{"formula": "GaAgCaSr", "sg": "#216", "xc": "DFT-r2SCAN", "Im ε_inter at ħω = 3 eV": 6.6, "Im ε_inter at ħω = 5 eV": 5.7}
{"formula": "Sn2Mg6Ge", "sg": "#164", "xc": "r2SCAN shifted to the HSE06 gap", "calculated energy difference ΔE (absorption onset minus band gap) [eV]": 1.04, "direct absorption edge (α = 10 μm⁻¹) [eV]": 2.20, "direct optical absorption coefficient α at λ = 589 nm [per μm]": 6.2, "ideal PCE at 0.5 μm absorber thickness (direct transitions only) [%]": 3.0}
{"formula": "Cu2SrS2", "sg": "#62", "xc": "r2SCAN with spin–orbit coupling", "valence-band spin splitting [meV]": 0.00, "valence-band spin-splitting strength αv [eV Å]": 0.00, "spin-splitting energy ΔE (CB) [meV]": 0.00, "spin-splitting coefficient α for conduction electrons [eV Å]": 0.00}
{"formula": "AuFeY4", "sg": "#15", "xc": "DFT-r2SCAN", "remark": "metallic, and in good metals electrons carry most of the heat", "bulk/shear modulus ratio": 3.53, "longitudinal acoustic velocity [km/s]": 3.22, "S-wave velocity VS [km/s]": 1.46, "average speed of sound [km/s]": 1.65, "Debye temperature [K]": 164, "minimum phonon thermal conductivity [W/m-K]": 0.38}
{"formula": "C34H28N6O2", "sg": "#2", "xc": "r2SCAN+rVV10", "EFG Vzz (O) [×10²¹ V/m²]": 16.7, "EFG asymmetry parameter η at the O site": 0.64, "magnitude of the O quadrupole coupling constant [MHz]": 10.3, "highest-frequency O NQR line [MHz]": 2.90}
{"formula": "Ir2Y7Se2", "sg": "#44", "case": "iridium-193 Mössbauer spectra", "xc": "DFT-r2SCAN", "Ir IS vs. Ir metal [mm/s]": 2.42}
{"formula": "TlPbI2Br", "sg": "Cmcm", "xc": "r2SCAN+rVV10", "effective mass of electrons [mₑ]": 0.41}
{"formula": "HgMnBr3", "sg": "C2/m", "xc": "DFT-HSE06", "calculated minimum direct band gap [eV]": 3.24, "calculated E_gap with SO coupling [eV]": 3.20}
{"formula": "C22H44N2O4", "sg": "#2", "xc": "r2SCAN+rVV10", "bulk modulus [GPa]": 15}
{"formula": "In6YLa", "sg": "#123", "xc": "DFT-r2SCAN", "bulk modulus [GPa]": 58}
{"formula": "C10H9ClO3", "sg": "P-1", "xc": "r2SCAN+rVV10", "EFG Vzz (Cl) [×10²¹ V/m²]": 35.0, "EFG asymmetry parameter η at the Cl site": 0.02, "magnitude of the Cl quadrupole coupling constant [MHz]": 69.2, "highest-frequency Cl NQR line [MHz]": 34.6}
{"formula": "CaY4Se5", "sg": "R-3m", "xc": "DFT-r2SCAN", "wavelength at the reflectance minimum [nm]": 420, "reflectance R(λ_dip) [%]": 6}
{"formula": "SnZnSbP", "sg": "#24", "xc": "r2SCAN+rVV10 shifted to the HSE06 gap", "refractive index along the a axis at 589 nm": 4.31, "refractive index nb at 589 nm": 4.39, "nc(589 nm)": 4.52}
{"formula": "Au4Cu3Mg", "sg": "#51", "xc": "DFT-r2SCAN", "Cu 3d projected DOS at the Fermi level (states/eV per Cu atom)": 0.11, "Au 5d projected DOS at the Fermi level (states/eV per Au atom)": 0.076}
{"formula": "Ga2MgSiAs4", "sg": "#121", "xc": "DFT-r2SCAN", "electron density-of-states effective mass [mₑ]": 0.16, "CB effective density of states at 300 K [per cm³]": 1.5e+18, "energy separation between the two lowest conduction bands [eV]": 0.47, "effective mass of a hole (m*h) [mₑ]": 0.44, "valence band DOS mass [mₑ]": 0.60, "effective density of states at the valence band edge at 300 K [per cm³]": 1.2e+19}
{"formula": "Cu4MgCa5", "sg": "#12", "xc": "DFT-r2SCAN", "EFG Vzz (Mg) [×10²¹ V/m²]": 1.96, "EFG asymmetry parameter η at the Mg site": 0.56, "magnitude of the Mg quadrupole coupling constant [MHz]": 9.43, "highest-frequency Mg NQR line [MHz]": 2.69}
{"formula": "Co2YCsBr8", "sg": "#12", "xc": "r2SCAN+U+rVV10", "effective mass of holes at an angle of 10° to [101] [mₑ]": 3.6, "hole effective mass along b [mₑ]": 20, "effective mass of holes at an angle of 16° to [10−1] [mₑ]": 26}
{"formula": "AuGeS", "sg": "Pmn21", "xc": "DFT-r2SCAN", "unscreened Drude plasma frequency ħω_p [eV]": 4.02, "minimum Drude plasma frequency over polarization directions [eV]": 3.44, "lowest-energy plasmon [eV]": 18.03, "solar absorptance of an opaque sample [%]": 53, "luminous transmittance T_lum for a 10 nm thin film [%]": 30, "spectral width of the indefinite-permittivity range [eV]": 0.00}
{"formula": "Ga9InAg3", "sg": "#12", "xc": "DFT-r2SCAN", "Im ε_inter at ħω = 3 eV": 7.9, "Im ε_inter at ħω = 5 eV": 2.3}
{"formula": "Zn2Pt3Zr", "sg": "#164", "xc": "DFT-r2SCAN", "Fermi-level density of states g(EF) in the presence of SOC [per eV per atom]": 0.34, "cohesive energy per atom with spin-orbit coupling (SOC) [eV atom⁻¹]": 4.75}
{"formula": "AlCu3Te4", "sg": "#215", "xc": "DFT-r2SCAN", "EFG asymmetry parameter η at the Te site": 0.00}
{"formula": "akermanite MgCa2Si2O7", "xc": "DFT-r2SCAN", "ΔHf [eV atom⁻¹]": -3.22, "measured": "formation enthalpy -3877.2 kJ/mol (akermanite, 298 K)"}
{"formula": "GaNi3Ta2", "sg": "#194", "xc": "DFT-r2SCAN", "reflectance at a wavelength of 450 nm [%]": 58, "reflectance at a wavelength of 550 nm [%]": 57, "reflectance at a wavelength of 633 nm [%]": 55, "reflectance at a wavelength of 650 nm [%]": 55}
{"formula": "AlNi2Tm2", "sg": "#71", "xc": "DFT-r2SCAN", "ΔHf [eV atom⁻¹]": -0.60}